Simulation summary

MnRuSi in Cm, #8; PBEsol; density of states N(E) averaged over approximately E_F ± 0.4 eV: 0.429 states/eV per atom; largest single-site spin moment (m_max): 2.351 Bohr magnetons
carbonyl sulphide in R3m, #160; HSE06+D3; theoretical band gap: 6.2 eV